Calculated properties

r2SCAN-D4/SMD//B3LYP-D4 with no outer waters gives the aqueous conversion of [PbCl3]⁻ (trigonal pyramidal, singlet) to [PbCl3(H2O)]⁻ (seesaw, singlet) (balanced by liquid water) (remark: not checked against measurements) a standard Gibbs free energy change at 25 °C of 23.9 kJ mol⁻¹.

PBE0-D3(BJ)/SMD//B3LYP-D4 with no outer waters gives the aqueous conversion of [Fe(C3H2O4)(H2O)4]⁺ (octahedral, sextet, ligand bound by 2 carboxyl O) to [Fe(C3H3O4)(OH)(H2O)4]⁺ (octahedral, sextet, ligand bound by 1 carboxyl O, protonated at carboxyl O) (balanced by liquid water; ligand, in any protonation state: malonate) (remark: not checked against measurements) a standard Gibbs free energy change at 25 °C of 19.7 kJ mol⁻¹.

ωB97M-V/SMD//B3LYP-D4 with no outer waters gives the aqueous conversion of [La(C4H4O6)(H2O)7]⁺ (capped square antiprismatic, singlet, ligand bound by 2 carboxyl O, protonated at alcohol O ×2) to [La(C4H4O6)(H2O)6]⁺ (tricapped trigonal prismatic, singlet, ligand bound by 2 alcohol OH and 1 carboxyl O, protonated at coordinated alcohol O ×2) (balanced by liquid water; ligand, in any protonation state: L-tartrate) (remark: not checked against measurements) a standard Gibbs free energy change at 25 °C of -0.7 kJ mol⁻¹.

r2SCAN-D4/SMD//B3LYP-D4 with no outer waters gives the aqueous conversion of [Ti(C4H5NO4)(OH)2(H2O)] (distorted octahedral, singlet, ligand bound by 1 amine N and 2 carboxyl O) to [Ti(C4H5NO4)(OH)2] (square pyramidal, singlet, ligand bound by 1 amine N and 2 carboxyl O) (balanced by liquid water; ligand, in any protonation state: iminodiacetate) (remark: not checked against measurements) a standard Gibbs free energy change at 25 °C of 9.2 kJ mol⁻¹.